Simulation summary

gas-phase formation of PtH(CH2CHCH2) and AlH2(CH2CHCH2) from Pt(CH2CHCH2)2 and AlH3 via ligand exchange / transition-state theory with Eckart tunneling on r2SCAN-D4//ωB97X-D3(BJ) (remark: not checked against measurements; in ωB97M-V at 300 °C it's limited by the products' separation, so only an upper bound; a lower saddle may exist; overstated, as the saddle lies below the reactants; the pair may be trapped as a complex) / log10(k_∞/cm³ molecule⁻¹ s⁻¹) at 100 °C -17.1 / log10(k_∞/cm³ molecule⁻¹ s⁻¹) at 200 °C -14.8 / log10(k_∞/cm³ molecule⁻¹ s⁻¹) at 300 °C -13.3 / log10(k_∞/cm³ molecule⁻¹ s⁻¹) at 400 °C -12.3
gas-phase oxidative addition of Si2H6 to CoH(PF3)3 to form CoH(SiH3)2(PF3)3 / transition-state theory with Eckart tunneling on r2SCAN-D4//ωB97X-D3(BJ) (remark: the same calculation in ωB97M-V missed its lab check on rates; overstated, as the saddle lies below the reactants; may be far slower at low pressure) / log10(k_∞/cm³ molecule⁻¹ s⁻¹) at 100 °C -11.0 / log10(k_∞/cm³ molecule⁻¹ s⁻¹) at 200 °C -11.9 / log10(k_∞/cm³ molecule⁻¹ s⁻¹) at 300 °C -12.4 / log10(k_∞/cm³ molecule⁻¹ s⁻¹) at 400 °C -12.8
gas-phase ligand exchange SiH2I2 + Si(CH3)3[N(CH3)2] ⟶ SiH2IN(CH3)2 + SiI(CH3)3 / transition-state theory with Eckart tunneling on PW6B95-D3(BJ)//ωB97X-D3(BJ) (remark: not checked against measurements) / log10(k_∞/cm³ molecule⁻¹ s⁻¹) at 100 °C -29.3 / log10(k_∞/cm³ molecule⁻¹ s⁻¹) at 200 °C -26.7 / log10(k_∞/cm³ molecule⁻¹ s⁻¹) at 300 °C -25.0 / log10(k_∞/cm³ molecule⁻¹ s⁻¹) at 400 °C -23.8
reaction of SiHCl2OCH3 with CH3OH to form SiCl2(OCH3)2 and H2 in the gas phase / transition-state theory with Eckart tunneling on ωB97M-V//ωB97X-D3(BJ) (remark: this method missed its lab check on rates) / log10(k_∞/cm³ molecule⁻¹ s⁻¹) at 100 °C -30.6 / log10(k_∞/cm³ molecule⁻¹ s⁻¹) at 200 °C -27.4 / log10(k_∞/cm³ molecule⁻¹ s⁻¹) at 300 °C -25.2 / log10(k_∞/cm³ molecule⁻¹ s⁻¹) at 400 °C -23.6
gas-phase formation of ZnClI and SiH2ClI from ZnCl2 and SiH2I2 via ligand exchange / transition-state theory with Eckart tunneling on r2SCAN-D4//ωB97X-D3(BJ) (remark: not checked against measurements) / log10(k_∞/cm³ molecule⁻¹ s⁻¹) at 100 °C -18.4 / log10(k_∞/cm³ molecule⁻¹ s⁻¹) at 200 °C -17.5 / log10(k_∞/cm³ molecule⁻¹ s⁻¹) at 300 °C -16.8 / log10(k_∞/cm³ molecule⁻¹ s⁻¹) at 400 °C -16.4
the gas-phase protolysis BCl2CH3 + HCl → BCl3 + CH4 / transition-state theory with Eckart tunneling on PBE0-D3(BJ)//ωB97X-D3(BJ) (remark: the same calculation in ωB97M-V missed its lab check on rates) / log10(k_∞/cm³ molecule⁻¹ s⁻¹) at 100 °C -29.2 / log10(k_∞/cm³ molecule⁻¹ s⁻¹) at 200 °C -25.9 / log10(k_∞/cm³ molecule⁻¹ s⁻¹) at 300 °C -23.6 / log10(k_∞/cm³ molecule⁻¹ s⁻¹) at 400 °C -22.0
gas-phase formation of WHBr4 and GeH3Br from WBr5 and GeH4 via ligand exchange / transition-state theory with Eckart tunneling on PBE0-D3(BJ)//ωB97X-D3(BJ) (remark: not checked against measurements; strong spin-orbit coupling is left out) / log10(k_∞/cm³ molecule⁻¹ s⁻¹) at 100 °C -22.1 / log10(k_∞/cm³ molecule⁻¹ s⁻¹) at 200 °C -20.4 / log10(k_∞/cm³ molecule⁻¹ s⁻¹) at 300 °C -19.2 / log10(k_∞/cm³ molecule⁻¹ s⁻¹) at 400 °C -18.4
reaction of B(CH3)3 with CH3CH2OH to form B(CH3)2(OCH2CH3) and CH4 in the gas phase / transition-state theory with Eckart tunneling on PW6B95-D3(BJ)//ωB97X-D3(BJ) (remark: the same calculation in ωB97M-V missed its lab check on rates) / log10(k_∞/cm³ molecule⁻¹ s⁻¹) at 100 °C -26.1 / log10(k_∞/cm³ molecule⁻¹ s⁻¹) at 200 °C -23.9 / log10(k_∞/cm³ molecule⁻¹ s⁻¹) at 300 °C -22.3 / log10(k_∞/cm³ molecule⁻¹ s⁻¹) at 400 °C -21.1
reaction of SiBr2F2 with HF to form SiBrF3 and HBr in the gas phase / transition-state theory with Eckart tunneling on r2SCAN-D4//ωB97X-D3(BJ) (remark: the same calculation in ωB97M-V missed its lab check on rates) / log10(k_∞/cm³ molecule⁻¹ s⁻¹) at 100 °C -25.9 / log10(k_∞/cm³ molecule⁻¹ s⁻¹) at 200 °C -23.2 / log10(k_∞/cm³ molecule⁻¹ s⁻¹) at 300 °C -21.4 / log10(k_∞/cm³ molecule⁻¹ s⁻¹) at 400 °C -20.1
the gas-phase oxidative addition RhH(CO)3 + Cl2 → RhHCl2(CO)3 / transition-state theory with Eckart tunneling on ωB97M-V//ωB97X-D3(BJ) (remark: this method missed its lab check on rates; spin-contaminated; may be far slower at low pressure) / log10(k_∞/cm³ molecule⁻¹ s⁻¹) at 100 °C -24.5 / log10(k_∞/cm³ molecule⁻¹ s⁻¹) at 200 °C -22.5 / log10(k_∞/cm³ molecule⁻¹ s⁻¹) at 300 °C -21.0 / log10(k_∞/cm³ molecule⁻¹ s⁻¹) at 400 °C -19.9
reaction of Al(C2H5)F2 with HF to form AlF3 and C2H6 in the gas phase / transition-state theory with Eckart tunneling on ωB97M-V//ωB97X-D3(BJ) (remark: this method missed its lab check on rates; overstated, as the saddle lies below the reactants) / log10(k_∞/cm³ molecule⁻¹ s⁻¹) at 100 °C -10.7 / log10(k_∞/cm³ molecule⁻¹ s⁻¹) at 200 °C -11.2 / log10(k_∞/cm³ molecule⁻¹ s⁻¹) at 300 °C -11.5 / log10(k_∞/cm³ molecule⁻¹ s⁻¹) at 400 °C -11.7
the gas-phase ligand exchange Ga(CH3)3 + BBr3 → Ga(CH3)2Br + BBr2CH3 / transition-state theory with Eckart tunneling on PBE0-D3(BJ)//ωB97X-D3(BJ) (remark: not checked against measurements) / log10(k_∞/cm³ molecule⁻¹ s⁻¹) at 100 °C -17.7 / log10(k_∞/cm³ molecule⁻¹ s⁻¹) at 200 °C -17.1 / log10(k_∞/cm³ molecule⁻¹ s⁻¹) at 300 °C -16.7 / log10(k_∞/cm³ molecule⁻¹ s⁻¹) at 400 °C -16.3
gas-phase formation of NiHCl and SiHCl3 from NiCl2 and SiH2Cl2 via ligand exchange / transition-state theory with Eckart tunneling on CCSD(T)//ωB97X-D3(BJ) (ωB97X-V for some structures) (remark: not checked against measurements; its basis overbinds saddles with such heavy atoms, so the barrier is probably too low) / log10(k_∞/cm³ molecule⁻¹ s⁻¹) at 100 °C -19.1 / log10(k_∞/cm³ molecule⁻¹ s⁻¹) at 200 °C -18.0 / log10(k_∞/cm³ molecule⁻¹ s⁻¹) at 300 °C -17.3 / log10(k_∞/cm³ molecule⁻¹ s⁻¹) at 400 °C -16.7
the gas-phase protolysis WOF4 + PH3 → WO(PH2)F3 + HF / transition-state theory with Eckart tunneling on r2SCAN-D4//ωB97X-D3(BJ) (remark: the same calculation in ωB97M-V missed its lab check on rates) / log10(k_∞/cm³ molecule⁻¹ s⁻¹) at 100 °C -28.6 / log10(k_∞/cm³ molecule⁻¹ s⁻¹) at 200 °C -25.4 / log10(k_∞/cm³ molecule⁻¹ s⁻¹) at 300 °C -23.2 / log10(k_∞/cm³ molecule⁻¹ s⁻¹) at 400 °C -21.6
gas-phase protolysis MoO2(acac)2 + CH3OH → MoO2(CH3O)(acac) + Hacac, Hacac: acetylacetone (enol), acac: acetylacetonate / transition-state theory with Eckart tunneling on PW6B95-D3(BJ)//ωB97X-D3(BJ) (remark: the same calculation in ωB97M-V missed its lab check on rates; overstated, as the saddle lies below the reactants) / log10(k_∞/cm³ molecule⁻¹ s⁻¹) at 100 °C -14.0 / log10(k_∞/cm³ molecule⁻¹ s⁻¹) at 200 °C -14.2 / log10(k_∞/cm³ molecule⁻¹ s⁻¹) at 300 °C -14.3 / log10(k_∞/cm³ molecule⁻¹ s⁻¹) at 400 °C -14.3
the gas-phase protolysis BBr3 + H2O2 → BBr2OOH + HBr / transition-state theory with Eckart tunneling on ωB97M-V//ωB97X-D3(BJ) (remark: this method missed its lab check on rates) / log10(k_∞/cm³ molecule⁻¹ s⁻¹) at 100 °C -19.2 / log10(k_∞/cm³ molecule⁻¹ s⁻¹) at 200 °C -18.1 / log10(k_∞/cm³ molecule⁻¹ s⁻¹) at 300 °C -17.4 / log10(k_∞/cm³ molecule⁻¹ s⁻¹) at 400 °C -16.8
reaction of MoOClI3 with HI to form MoOI4 and HCl in the gas phase / transition-state theory with Eckart tunneling on r2SCAN-D4//ωB97X-D3(BJ) (remark: the same calculation in ωB97M-V missed its lab check on rates; part of the path wasn't followed, so the barrier may be higher) / log10(k_∞/cm³ molecule⁻¹ s⁻¹) at 100 °C -18.8 / log10(k_∞/cm³ molecule⁻¹ s⁻¹) at 200 °C -17.8 / log10(k_∞/cm³ molecule⁻¹ s⁻¹) at 300 °C -17.2 / log10(k_∞/cm³ molecule⁻¹ s⁻¹) at 400 °C -16.7
reaction of TaF5 with PH3 to form Ta(PH2)F4 and HF in the gas phase / transition-state theory with Eckart tunneling on r2SCAN-D4//ωB97X-D3(BJ) (remark: the same calculation in ωB97M-V missed its lab check on rates) / log10(k_∞/cm³ molecule⁻¹ s⁻¹) at 100 °C -28.8 / log10(k_∞/cm³ molecule⁻¹ s⁻¹) at 200 °C -25.5 / log10(k_∞/cm³ molecule⁻¹ s⁻¹) at 300 °C -23.3 / log10(k_∞/cm³ molecule⁻¹ s⁻¹) at 400 °C -21.7
gas-phase oxidative addition of CH3CH2I to Pt(CH3)2(CO)2 to form Pt(C2H5)(CH3)2I(CO)2 / transition-state theory with Eckart tunneling on r2SCAN-D4//ωB97X-D3(BJ) (remark: the same calculation in ωB97M-V missed its lab check on rates; may be far slower at low pressure; backside and radical paths weren't searched) / log10(k_∞/cm³ molecule⁻¹ s⁻¹) at 100 °C -41.0 / log10(k_∞/cm³ molecule⁻¹ s⁻¹) at 200 °C -35.5 / log10(k_∞/cm³ molecule⁻¹ s⁻¹) at 300 °C -31.9 / log10(k_∞/cm³ molecule⁻¹ s⁻¹) at 400 °C -29.4
reaction of Co(acac)2 with SiH2I2 in the gas phase to give Co(acac)I and SiH2IOC(CH3)(CHC(CH3)(O)), acac: acetylacetonate / transition-state theory with Eckart tunneling on r2SCAN-D4//ωB97X-D3(BJ) (remark: not checked against measurements) / log10(k_∞/cm³ molecule⁻¹ s⁻¹) at 100 °C -18.8 / log10(k_∞/cm³ molecule⁻¹ s⁻¹) at 200 °C -18.3 / log10(k_∞/cm³ molecule⁻¹ s⁻¹) at 300 °C -17.9 / log10(k_∞/cm³ molecule⁻¹ s⁻¹) at 400 °C -17.6
the gas-phase ligand exchange MoH2(EtCp)2 + AlH3 → MoH3(EtCp) + AlH2(EtCp) / transition-state theory with Eckart tunneling on ωB97M-V//ωB97X-D3(BJ) (remark: not checked against measurements; in ωB97M-V at 300 °C it's limited by the products' separation, so only an upper bound; needs a change of spin, so may be far slower) / common logarithm of the limiting high-pressure second-order rate constant in cm³/(molecule·s) at 100 °C via the triplet pathway -37.7 / common logarithm of the limiting high-pressure second-order rate constant in cm³/(molecule·s) at 200 °C via the triplet pathway -30.6 / common logarithm of the limiting high-pressure second-order rate constant in cm³/(molecule·s) at 300 °C via the triplet pathway -26.0 / common logarithm of the limiting high-pressure second-order rate constant in cm³/(molecule·s) at 400 °C via the triplet pathway -22.8
gas-phase formation of Pt(CH3)2(CO)2 and Al(CH3)2Cl from Pt(CH3)Cl(CO)2 and Al(CH3)3 via ligand exchange / transition-state theory with Eckart tunneling on PBE0-D3(BJ)//ωB97X-D3(BJ) (remark: not checked against measurements; overstated, as the saddle lies below the reactants) / log10(k_∞/cm³ molecule⁻¹ s⁻¹) at 100 °C -13.6 / log10(k_∞/cm³ molecule⁻¹ s⁻¹) at 200 °C -14.0 / log10(k_∞/cm³ molecule⁻¹ s⁻¹) at 300 °C -14.2 / log10(k_∞/cm³ molecule⁻¹ s⁻¹) at 400 °C -14.3
the gas-phase oxidative addition CoCl2 + CH4 → CoH(CH3)Cl2 / transition-state theory with Eckart tunneling on PBE0-D3(BJ)//ωB97X-D3(BJ) (remark: the same calculation in ωB97M-V missed its lab check on rates; needs a change of spin, so may be far slower; may be far slower at low pressure) / decadic logarithm of the limiting high-pressure rate coefficient k_∞ (cm³ molecule⁻¹ s⁻¹) for reaction on the doublet surface at 100 °C -43.3 / decadic logarithm of the limiting high-pressure rate coefficient k_∞ (cm³ molecule⁻¹ s⁻¹) for reaction on the doublet surface at 200 °C -36.6 / decadic logarithm of the limiting high-pressure rate coefficient k_∞ (cm³ molecule⁻¹ s⁻¹) for reaction on the doublet surface at 300 °C -32.2 / decadic logarithm of the limiting high-pressure rate coefficient k_∞ (cm³ molecule⁻¹ s⁻¹) for reaction on the doublet surface at 400 °C -29.1
reaction of Rh(CH2CHCH2)(CO)2 with HBr to form RhBr(CO)2 and CH3CHCH2 in the gas phase / transition-state theory with Eckart tunneling on CCSD(T)//ωB97X-D3(BJ) (remark: the same calculation in ωB97M-V missed its lab check on rates; its basis overbinds saddles with such heavy atoms, so the barrier is probably too low) / log10(k_∞/cm³ molecule⁻¹ s⁻¹) at 100 °C -19.5 / log10(k_∞/cm³ molecule⁻¹ s⁻¹) at 200 °C -18.3 / log10(k_∞/cm³ molecule⁻¹ s⁻¹) at 300 °C -17.5 / log10(k_∞/cm³ molecule⁻¹ s⁻¹) at 400 °C -16.8
gas-phase reaction of RuF5 with (CH3)3CNH2 to form Ru((CH3)3CNH)F4 by proton transfer and HF elimination / transition-state theory with Eckart tunneling on ωB97M-V//ωB97X-D3(BJ) (remark: this method missed its lab check on rates; in ωB97M-V at 300 °C it's limited by collisions, so only an upper bound; needs a change of spin, so may be far slower; overstated, as the saddle lies below the reactants) / lg(k/cm³ molecule⁻¹ s⁻¹) for reaction on the quartet spin surface at 100 °C and p → ∞ -9.5 / lg(k/cm³ molecule⁻¹ s⁻¹) for reaction on the quartet spin surface at 200 °C and p → ∞ -9.5 / lg(k/cm³ molecule⁻¹ s⁻¹) for reaction on the quartet spin surface at 300 °C and p → ∞ -9.4 / lg(k/cm³ molecule⁻¹ s⁻¹) for reaction on the quartet spin surface at 400 °C and p → ∞ -9.4
gas-phase ligand transfer SiH[N(CH3)2]3 + AlCl3 → SiCl[N(CH3)2]3 + AlHCl2 / transition-state theory with Eckart tunneling on r2SCAN-D4//ωB97X-D3(BJ) (remark: not checked against measurements; the pair may be trapped as a complex) / log10(k_∞/cm³ molecule⁻¹ s⁻¹) at 100 °C -18.2 / log10(k_∞/cm³ molecule⁻¹ s⁻¹) at 200 °C -17.7 / log10(k_∞/cm³ molecule⁻¹ s⁻¹) at 300 °C -17.4 / log10(k_∞/cm³ molecule⁻¹ s⁻¹) at 400 °C -17.1
Ta(N(CH3)2)5 + CH3OH → Ta(N(CH3)2)4(CH3O) + HN(CH3)2 (gas phase) / transition-state theory with Eckart tunneling on ωB97M-V//ωB97X-D3(BJ) (remark: this method missed its lab check on rates; overstated, as the saddle lies below the reactants) / log10(k_∞/cm³ molecule⁻¹ s⁻¹) at 100 °C -13.4 / log10(k_∞/cm³ molecule⁻¹ s⁻¹) at 200 °C -13.8 / log10(k_∞/cm³ molecule⁻¹ s⁻¹) at 300 °C -14.1 / log10(k_∞/cm³ molecule⁻¹ s⁻¹) at 400 °C -14.2
gas-phase reaction Pt(acac)2 + CH3 → Pt(CH3C(O)CHC(CH2)O)(acac) + CH4, acac: acetylacetonate / transition-state theory with Eckart tunneling on PW6B95-D3(BJ)//ωB97X-D3(BJ) (remark: not checked against measurements) / log10(k_∞/cm³ molecule⁻¹ s⁻¹) at 100 °C -16.0 / log10(k_∞/cm³ molecule⁻¹ s⁻¹) at 200 °C -15.4 / log10(k_∞/cm³ molecule⁻¹ s⁻¹) at 300 °C -14.9 / log10(k_∞/cm³ molecule⁻¹ s⁻¹) at 400 °C -14.5
gas-phase abstraction Rh(Me-amd)(CO)2 + NH2 → Rh(CH3NC(CH3)NCH2)(CO)2 + NH3, Me-amd: N,N'-dimethylacetamidinate / transition-state theory with Eckart tunneling on PBE0-D3(BJ)//ωB97X-D3(BJ) (remark: not checked against measurements; overstated, as the saddle lies below the reactants) / log10(k_∞/cm³ molecule⁻¹ s⁻¹) at 100 °C -11.4 / log10(k_∞/cm³ molecule⁻¹ s⁻¹) at 200 °C -12.0 / log10(k_∞/cm³ molecule⁻¹ s⁻¹) at 300 °C -12.4 / log10(k_∞/cm³ molecule⁻¹ s⁻¹) at 400 °C -12.6
addition channel of the gas-phase CrO2Cl2 + BCl3 reaction leading to CrO(BCl2O)Cl3 / transition-state theory with Eckart tunneling on PW6B95-D3(BJ)//ωB97X-D3(BJ) (remark: not checked against measurements; part of the path wasn't followed, so the barrier may be higher; may be far slower at low pressure) / log10(k_∞/cm³ molecule⁻¹ s⁻¹) at 100 °C -22.8 / log10(k_∞/cm³ molecule⁻¹ s⁻¹) at 200 °C -21.2 / log10(k_∞/cm³ molecule⁻¹ s⁻¹) at 300 °C -20.1 / log10(k_∞/cm³ molecule⁻¹ s⁻¹) at 400 °C -19.3
Nb(N(CH3)2)5 + Si2H6 → Nb(N(CH3)2)4(SiH3) + SiH3N(CH3)2 (silylation, gas phase) / transition-state theory with Eckart tunneling on ωB97M-V//ωB97X-D3(BJ) (remark: not checked against measurements) / log10(k_∞/cm³ molecule⁻¹ s⁻¹) at 100 °C -32.5 / log10(k_∞/cm³ molecule⁻¹ s⁻¹) at 200 °C -29.2 / log10(k_∞/cm³ molecule⁻¹ s⁻¹) at 300 °C -27.0 / log10(k_∞/cm³ molecule⁻¹ s⁻¹) at 400 °C -25.5
gas-phase reaction between Zn(CH3)2 and NH2 yielding Zn(CH2)(CH3) and NH3 by abstraction / transition-state theory with Eckart tunneling on ωB97M-V//ωB97X-D3(BJ) / log10(k_∞/cm³ molecule⁻¹ s⁻¹) at 100 °C -16.6 / log10(k_∞/cm³ molecule⁻¹ s⁻¹) at 200 °C -15.8 / log10(k_∞/cm³ molecule⁻¹ s⁻¹) at 300 °C -15.3 / log10(k_∞/cm³ molecule⁻¹ s⁻¹) at 400 °C -14.8